Simulation summary

According to r2SCAN, wurtzite cadmium selenide (space group P6₃mc, hexagonal) (at 2 GPa) has a theoretical E_g of 1.17 eV. As measured, CdSe (P63mc) at ambient pressure has a band gap of 1.8 eV (295 K).
At the PBEsol level, a 2D sheet of ZrCl₂ (zirconium dichloride) shows an EA of 3.93 eV.
According to PBE, ScFe₂Si₃ (space group I4/mmm, tetragonal) has a maximum site-projected spin moment of 1.680 Bohr magnetons.
At the LDA level, IrNi₃Ge₂Si₂ (space group Pm, monoclinic) shows a cell volume per atom of 12.9 Å3/atom.
According to PBEsol+D3(BJ), B₃PAs₂ (space group Imm2, orthorhombic) (+2.4% biaxial strain in the (100) plane) has a cell volume per atom of 13.2 Å3/atom.
At the PBE+D3(BJ) level, AlBNSb (space group P6̄m2, hexagonal) (remark: doubtful) shows an arithmetic mean of the Voigt and Reuss shear moduli of 42.91 GPa, an isotropic Young's modulus in the Voigt–Reuss–Hill (VRH) scheme of 108.1 GPa, a C11 of 332.4 GPa, a C12 of 151.1 GPa, a C13 of 11.99 GPa and a C33 of 35.13 GPa.
According to PET-OMAD-S (machine-learned potential), TiSiC₂ (space group Pm, monoclinic) (Pm order with 67% unlike pairs) has a ΔE vs. R3m order of 27.02 meV atom⁻¹.
At the r2SCAN level, KLaZr2O6 (space group Imm2) shows a theoretical E_g of 4.16 eV.
At the PET-MAD-S 1.6 (machine-learned potential) level, InGaN₂ (space group P3m1, trigonal) (at 2 GPa) shows a cell volume per atom of 13.3 Å3/atom.
According to GFN1-xTB (tight binding), B₅P₃As₂ (space group R3m, rhombohedral) has a C13 of 56.42 GPa, a C33 of 368.4 GPa, a C44 of 120.4 GPa, an isotropic Poisson ratio (VRH) of 0.176, a Vickers hardness (empirical model) of 20.04 GPa and an aggregate compressional wave velocity V_P of 9.219 km s⁻¹.
According to GW (G0W0@LDA), WZ gallium arsenide has a theoretical direct gap E_g,dir of 0.918 eV. When GaAs (F-43m) is measured, the band gap is 1.4 eV (300 K).
According to PBE, VNb₂TaO₈ (space group Cmmm, orthorhombic) has a lattice parameter a of 6.775 Å, a b-axis length of 6.844 Å, a cell length c of 6.026 Å, a theoretical density of 6.486 g/cm³ and an avg. NN distance r_NN of 2.006 Å.
At the BLYP level, Ta₃CP₂ (space group R32, rhombohedral) shows an E_form of -0.44 eV atom⁻¹.
At the PBE+D3(BJ) level, ZrPtSe4 (space group P2/m) (+1.12% shear strain between [001] and [010]) shows a theoretical E_g of 0.00 eV.
At the PBE level, Fe₃ZnSi₆ (space group R3̄m, rhombohedral) shows an E_form of -0.21 eV atom⁻¹.
According to PBE, TiO2(B) (space group C2/m) has a theoretical E_g of 2.84 eV. Measurements on it find a band gap of 3.0 eV (TiO2 (B), n-type).
At the r2SCAN level, Ga₂NAs (space group P3m1, trigonal) shows an average DOS within approximately ±0.2 eV of the Fermi level of 0.114 states/eV per atom.
At the PBEsol level, AgZn (space group R3̄m, rhombohedral) shows an incompressibility of 111 GPa.
According to MACE-MPA-0 (machine-learned potential), Ga6N5P (space group Cm) has a Debye temperature from elastic wave velocities of 491.7 K.
According to PBEsol, HfTiO₄ (hafnium titanate) (space group I4̄m2, tetragonal) (at 6 GPa) has a relative change in volume ΔV/V_0 of -3.004 %.
According to PBEsol, Zn₄SSe₃ (space group Cm, monoclinic) (Cm order with 46% unlike pairs) (remark: doubtful: it relaxed to a cell whose proportions differ from the given one's by over 8%) has a cell volume per atom of 21.5 Å3/atom.
According to r2SCAN, Cd₃Zn₂Se₅ (space group R3m, rhombohedral) (+1.5% biaxial strain in the (11-20) plane) has a cell volume per atom of 26.8 Å3/atom.
According to LDA, HfZrBr₃Cl₃ (space group P31m, trigonal) has a theoretical E_g of 0.00 eV.
At the PBE level, MgHgSe2 (space group P63mc) shows a lowest zone-center optical phonon frequency (negative if imaginary) of 20.75 1/cm.